Calculated properties

| Compound | System | Functional | Remark | Atoms-in-molecules (AIM) charge of the reacting Ti atom at the transition state [e] | Atoms-in-molecules (AIM) charge of the reacting Mo atom at the transition state [e] | Atoms-in-molecules (AIM) charge of the reacting Cl atom at the transition state [e] |
|---|---|---|---|---|---|---|
| pristine TiN(100) | reaction MoO2Cl2 → MoO2Cl* + Cl* at a full inhibitor layer of benzotriazole (bound by benzotriazole → C6H4N3* + ½ H2; 5.0 per nm²), 1.78 nm² of surface per supercell | r²SCAN+rVV10 | its electronic state is in doubt | 1.92 | 2.27 | -0.72 |